Q: What does BEEF-vdW on rev-vdW-DF2 geometries give for an ordered monolayer of the thiol C4H10S (R-SH → RS* + ½ H2, R = butyl) on bare NiAl(110) (remark: not checked against measurements; a small difference, which magnifies errors)?
A: The reaction energy per added molecule (on going from 3.46 to 4.33 per nm², negative if favourable) is -1.0 eV.

Task: estimate the r2SCAN+rVV10 result for the reaction Cl* + H* → HCl(g) (recombinative desorption) at two bonded surface atoms (C-Cl and C-H) on otherwise hydrogen-terminated diamond(110) (slab model with a 1.07 nm² lateral cell) (remark: this method missed its lab check on barriers; a higher saddle may lie on the way; the saddle may be that of another motion).
Answer: activation barrier 2.31 eV, reverse barrier (from the adsorbed products) 0.07 eV and overall barrier (largest rise from any state to a later one, desorption included) 2.43 eV

Q: What does B3LYP-D4/C-PCM with no outer waters give for [Ce(C3H6NO2)(H2O)7]²⁺(aq) (capped square antiprismatic, doublet, ligand bound by 1 amine N and 1 carboxyl O; ligand, in any protonation state: L-alaninate)?
A: The O-H bond length of the most positive H is 0.970 Å, the zero-point energy is 688.9 kJ/mol and the coordination number of Ce is 9.

Task: estimate the HISS result for a Ge vacancy with added 2 H near the interface of pseudomorphic Si0.5Ge0.5 on Si(001) (3.5 Å into the Si0.5Ge0.5 from interface 1) (remark: one site in one model; not checked against measurements).
Answer: passivation reaction energy (negative if exothermic) exchanging atoms with H2 molecules (Fermi level at mid-gap of Si0.5Ge0.5) -1.76 eV

Task: estimate the DLPNO-CCSD(T)/CBS//B3LYP-D4 plus ωB97M-V/SMD solvation result for aqueous-phase Si–C bond cleavage by H2O in a Si(OH)3-CH3 cluster model of low-k organosilicate glass (4 further explicit waters, in pure water, an alternative to the lowest path found, dissociative path) (remark: this method missed its lab check; rough, as a constrained structure stands in for a saddle).
Answer: Gibbs energy barrier at 25 °C (largest rise from the reactants or any minimum reached first) 220.0 kJ/mol

Task: estimate the PBE0-D3(BJ)/SMD//B3LYP-D4 result for the aqueous-phase oxidation of SiF3-Ge(GeH3)3 (a model cluster for SiGe) with H2O2 at the Si-Ge bond (explicit solvation by 3 extra waters, 1 molar etchant, oxidation in more than one elementary step) (remark: this method missed its lab check; ωB97M-V's barriers for Ge and SiGe are far above those from measured etch rates).
Answer: Gibbs energy barrier at 25 °C (largest rise from the reactants or any minimum reached first) 48.8 kJ/mol and log10 of the Eyring rate per bond in s⁻¹ (25 °C, 1 mol/L of etchant) 4.2

Q: What does r2SCAN+rVV10 give for a substrate-free ZrO2 film with a thickness of 8 cation layers, cut parallel to the (101) plane of the polar Pca21 crystal (ε_biaxial = +1.5%, bare slab, polar axis ∥ [001]) (remark: not checked against measurements; includes the effect of the field from its faces' net charge; it may have no barrier to the lower form; only metastable)?
A: The excess stress per face along the cell's 5.14 Å edge (positive if tensile) is -4.88 N/m and the excess stress per face perpendicular to the cell's 5.14 Å edge (positive if tensile) is 0.03 N/m.

Q: What does DFT-r2SCAN give for an additional H atom in a-TaC (averaged over cells, highest saddle of the easiest percolating path) (remark: a learned potential made the glass)?
A: The distance from H to the nearest host atom is 1.54 Å and the coordination number of H is 3.3.

Task: estimate the DFT-r2SCAN result for Au_{i} in Ir1 O2 (space group P42/mnm, #136).
Answer: Bader charge of Au 0.66 e, magnetic moment of Au 0 μB, relaxation volume 14.9 Å³, shortest Au-O distance 2.00 Å and shortest Au-Ir distance 2.46 Å

Task: estimate the DFT-HSE06 result for Mo_{i} in rhombohedral Bi2Te3 (space group R-3m, #166) (using elemental reference phases for the atomic chemical potentials) (remark: a lower state may be missing; a hybrid suits this metal reservoir poorly; not checked against measurements).
Answer: formation energy with Fermi level in mid gap 1.32 eV, most stable charge with Fermi level in mid gap 3 e, formation energy with Fermi level at valence band top (charge +3) 0.02 eV, formation energy with Fermi level at valence band top (charge +1) 1.69 eV and formation energy with Fermi level at valence band top (charge 0) 2.53 eV

Q: What does ωB97M-V//r2SCAN+rVV10 give for the reaction H2O → OH* + H* (dissociative adsorption) on bare InAs(110) (1.57 nm² cell) (remark: not checked against measurements)?
A: The adsorption energy before reaction (negative if bound) is -0.84 eV, the reaction energy (from the separated reactants to the product) is 0.24 eV and the reaction energy (from the separated reactants to the product, at the best site found) is -0.13 eV.

Q: What does HSE06 on r2SCAN geometries give for an In atom (bonded to 5 O; to 6 O without the defect; 3.52 Å from the defect) at interstitial H (charge -1; as a hydroxyl; nearest metals Zn at 2.5 Å, In at 2.6 Å, In at 2.8 Å, Zn at 2.8 Å and In at 3.5 Å) in amorphous In-Zn oxide (In:Zn = 1:1) (remark: such values missed their lab check, which had only other elements; a learned potential made the glass; it may ionize in a larger cell; metals trap two of the electrons, and in HSE06 such forms are almost never as stable as charge +1; includes a lasting rearrangement of the glass)?
A: The quadrupole coupling C_Q of ¹¹⁵In is -209 MHz.

Task: estimate the DFT-r2SCAN result for P bound to the Ni vacancy in Al3 Ni2 (space group P-3m1, #164) (P coordination: 8 Al + 3 Ni, vacancy E_f included, P ref.: PH3 with H2 evolved, Ni ref.: pure element) (remark: not checked against measurements).
Answer: solution energy (without zero-point energy) 2.05 eV and solution energy (with zero-point energy) 1.85 eV

Q: What does optB88-vdW//rev-vdW-DF2 give for the decomposition of chemisorbed or physisorbed N(CH3)2 to surface-bound CH3NCH2 and H on Si/Ti-terminated Ti5Si3(0001) (remark: not checked against measurements; the program warned about an electronic state)?
A: The reaction energy (each species adsorbed separately) is -1.24 eV.

Task: estimate the PBE0-D4//rev-vdW-DF2 result for solid C4N4S4Si (SMILES S=C=N[Si](N=C=S)(N=C=S)N=C=S) (I41/a phase, molecular solid, 8 formula units in each primitive cell) (remark: the same calculation in rev-vdW-DF2 missed its lab check on differences between like compounds; melting and decomposition are ignored; a very soft mode may overstate the entropy and pressure).
Answer: log10 of the vapor pressure in Pa (25 °C) -2.1, log10 of the vapor pressure in Pa (75 °C) 0.9, log10 of the vapor pressure in Pa (125 °C) 3.1 and sublimation temperature at a vapor pressure of 1 Torr 374 K

Q: What does optB86b-vdW on r2SCAN geometries give for Be_{i} in Ta (space group P42/mnm, #136) (remark: not checked against measurements)?
A: The solution energy (against bulk Be) is 1.41 eV.

Task: estimate the DFT-PBEsol result for an added Cl atom in Si2 Ti1 (space group Fddd, #70) (on the Si sublattice, displacing the host Si, axes ordered a < b < c) (remark: not checked against measurements; a lower pair with a displaced host atom isn't counted; may not be converged with the cell's size).
Answer: formation energy relative to that of Cl's most stable site (extreme Ti-rich limit, where a native defect costs no energy) 3.43 eV, formation energy relative to that of Cl's most stable site (extreme Si-rich limit, where a native defect costs no energy) 1.77 eV and formation energy relative to that of Cl's most stable site (chemical potentials midway between their two extremes) 2.55 eV

Task: estimate the DFT-r2SCAN result for a Zn atom (bonded to 4 O; 3.30 Å from the defect) at an O vacancy with one H 2.9 Å away (charge -1; as H on metal; the missing O was bonded to 4 Zn; the metals nearest to the vacant site are Zn at 1.1 Å, Zn at 1.6 Å, Zn at 2.2 Å, Zn at 3.2 Å and Zn at 3.3 Å) in amorphous indium gallium zinc oxide with an atomic ratio of In:Ga:Zn = 1:1:4 (remark: such values missed their lab check; a learned potential made the glass; metals trap two of the electrons, and in HSE06 such forms are almost never as stable as charge +1; includes a lasting rearrangement of the glass).
Answer: quadrupole coupling C_Q of ⁶⁷Zn -12.2 MHz and field-gradient asymmetry η 0.10

Q: What does DFT-PBEsol give for Ti_{i} in α-quartz GeO2 (space group P3121, #152) (lowest-energy structure on the migration pathway) (remark: a rival form or path lies close; not checked against measurements)?
A: The relaxation volume (charge +4, Fermi level at the valence band top) is -21.4 Å³ and the relaxation volume (charge +4, Fermi level at the conduction band bottom) is -1.5 Å³.

Q: What does r2SCAN ΔSCF on r2SCAN+rVV10 geometries give for a C atom (in C8H17CoN2; bonded to 3 H and C; C-C 1.50 Å) of the adsorbed product of the step O-H* + Co(iPr-amd)2 → O-Co(iPr-amd)* + HiPr-amd (iPr-amd = N,N'-diisopropylacetamidinato) on α-cristobalite SiO2(101) with 4.9 single silanols per nm² (coverage 0.61 per nm²) (remark: its lab check passed, but had no case like this; the product may have lower forms)?
A: The core-level C 1s binding energy (from the vacuum level of the adsorbate-free surface, calibrated to one measured line) is 290.92 eV.

Task: estimate the r2SCAN+rVV10 result for a 6-layer stack of BN in Ab Ca Ab Bc Ca Ab stacking (sites lettered from the bottom, anions in capitals) (remark: not checked against measurements).
Answer: mean electrostatic potential at layer 5's atoms minus layer 4's (from the bottom) 122.3 mV, electron transfer upward from layer 4 to layer 5 -3.21 ×10¹² cm⁻², mean electrostatic potential at layer 6's atoms minus layer 5's (from the bottom) 93.9 mV and electron transfer upward from layer 5 to layer 6 -2.95 ×10¹² cm⁻²

Q: What does ωB97M-V//ωB97X-D3(BJ) give for the gas-phase protolysis YCp3 + HCOOH → Y(HCOO)Cp2 + CpH (remark: this method missed its lab check on activation energies)?
A: The activation enthalpy at 298 K (from separated reactants, singlet path) is -25.8 kJ/mol.

Task: estimate the r2SCAN+rVV10 result for the etch step (*Ge)2(*GeH)Ge(SH) + HBr(g) → (*Ge)2(*GeH)GeBr + H2S(g) (HBr replacing SH) on Ge(100)-(2×1) fully covered by SH–Ge–Ge–H dimers, all oriented the same way within the row (Ge with initial-state bonds to S at 2.27 Å and to Ge at 2.45, 2.46 and 2.51 Å, 2.27 Å bond cleaving, in a 1.28 nm² cell) (remark: not checked against measurements).
Answer: adsorption energy before reaction (negative if bound) -0.40 eV, reaction energy (from the separated reactants to the separated products) -0.38 eV, reaction energy (from the separated reactants to the adsorbed products, before desorption) -0.58 eV and desorption energy of the gaseous product 0.20 eV

Task: estimate the r2SCAN+rVV10 result for a surface O atom (bonded to 3 Zn, and to Ga of the adsorbate; 0.1 Å above the adsorbate-free surface's top heavy atom) beside the adsorbed product of the step O-H* + O-GaMe2* → (O)2GaMe* + CH4 (earlier: GaMe3 binds at O-H and loses Me as CH4) on hydroxylated wurtzite ZnO(0001), with 5.6 bridging OH per nm² (coverage 0.92 per nm²) (remark: the slab has an unscreened polarization field; the product may have lower forms).
Answer: shortest bond length O-Zn 2.03 Å, longest bond length O-Zn 2.22 Å and bond length O-Ga (to the adsorbate) 1.87 Å

Q: What does PBE0-D3(BJ)/SMD//B3LYP-D4 give for the aqueous cleavage of the Si-Si bond of SiH(OSiH3)(SiH3)-SiH3 (a cluster model of silicon's native oxide) by HF2⁻ with NH4⁺ (1 M pre-complexed etchant, +3 explicit H2O, associative route) (remark: this method missed its lab check)?
A: The Gibbs energy of the product complex relative to the separated reactants (25 °C) is -67.9 kJ/mol.

Task: estimate the r2SCAN-D4//ωB97X-D3(BJ) result for gaseous RuO(OOH)F3.
Answer: energy of the triplet relative to the singlet 71.7 kJ/mol

Q: What does r2SCAN+rVV10 give for HfO2:(Sr,Nb) in the polar Pca2₁ phase, on 6.25% and 12.5% of cation sites respectively (fully relaxed, single Hf26Nb4Sr2O64 SQS)?
A: The effective coordination number of O is 3.2 and the mean bond length of O is 2.119 Å.

Q: What does DFT-r2SCAN give for a Vac_{O}-Y_{Hf} pair in baddeleyite-type HfO2 (3-coordinate O site, mean O–Hf bond length 2.08 Å, spin-only moments 0 μB (charge +1) and 1 μB (charge 0), charge 0 in a higher-lying local minimum) (remark: such energies were too low in their lab check)?
A: The vertical emission energy if radiative (electron capture at charge +1) is 0.25 eV and the vertical photoionization energy (electron release from charge 0) is 2.70 eV.

Task: estimate the DFT-HSE06 result for a vacancy on the Ga site near the interface of Al2O3 and In0.5Ga0.5As (110) (interface 2 (lower In0.5Ga0.5As (110) vs Al2O3), 9.1 Å into In0.5Ga0.5As, site with 4 As bonds) (remark: one site in one model).
Answer: net spin moment (charge state -2) 1 μB, shortest distance across the vacancy, As-As (charge state -2) 3.53 Å and largest Hirshfeld spin of one atom, on As (charge state -2) 0.42 μB

Task: estimate the G0W0@ωB97X-D3(BJ)//ωB97X-D3(BJ) result for gaseous PhEt (name: ethylbenzene).
Answer: binding energy of occupied level 13 (counted from the highest, with levels of like energy grouped) 19.6 eV

Task: estimate the DFT-HSE06 result for HfO2:Si,Ti (6.25 and 6.25 cat%, respectively) in the monoclinic P21/c phase (fully relaxed, single Hf28Si2Ti2O64 SQS) (remark: not checked against measurements; the monoclinic phase is strongly distorted; a more distorted form of the stress-free monoclinic phase is lower).
Answer: mean optical permittivity 4.27

Task: estimate the rev-vdW-DF2 result for CH3CH2OH adsorbed on Ru(0001) precovered with 0.6 cymene per nm² (1.59 nm² cell, cymene: p-cymene).
Answer: net Bader charge on the adsorbate -0.02 e, work function change on adsorption -0.34 eV and highest harmonic wavenumber of the adsorbate 3388 cm-1